DFT results

At the PBEsol level, the band of the rock of CH3 bonded to N (mixed with the rock of CH3 bonded to C; the lower in wavenumber of 2 such; 6 modes per cell) at the reacting site after the step N-H* + Hf(NEtMe)4 → N-Hf(NEtMe)3* + HNEtMe on Si(100)-(2×1) with coadsorbed NH₂ and H (one pair per dimer, all NH₂ along one edge of the dimer row) (lateral cell size 1.2 nm²) (remark: not checked against measurements; the product may have lower forms; rough, from few k-points) shows an IIR per cell (in-plane, x + y) of 8.2 km/mol.
According to HSE06, Zr substituting for Mg in Mg₃CdTe₄ [P4̄3m, cubic] (ordered compound, μi set to the pure elements) (remark: a hybrid suits this metal reservoir poorly; not checked against measurements) has a defect formation energy at mid-gap of 1.38 eV, a favoured charge state with the Fermi energy at the middle of the band gap of 1 e, a formation energy at the VBM for charge state +2 of -1.05 eV, a formation energy at the VBM for charge state +1 of 0.00 eV and a formation energy at the VBM for charge state 0 of 1.94 eV.
At the ωB97M-V//ωB97X-D3(BJ) level, gaseous YCl3(PMe3) (name: trichloro(trimethylphosphine)yttrium) shows a ΔE_relax (cation, neutral geometry → cation geometry) of -1.44 eV.
At the rev-vdW-DF2 level, the band of the scissor of CH2 bonded to two C (mixed with the antisymmetric deformation of CH3 bonded to C; one mode per cell) at the reacting site after the step O-H* + O-Si(nPr)Cl2* → (O)2Si(nPr)Cl* + HCl (earlier: Si(nPr)Cl3 binds at O-H and loses Cl as HCl) on a-SiO₂ terminated by OH at an areal density of 4.1 nm⁻² (lateral cell size 1.5 nm²) (remark: such values missed their lab check in r2SCAN+rVV10; one small patch, and a learned potential made the glass; the product may have lower forms) shows a ν̃_harm of 1436 cm⁻¹.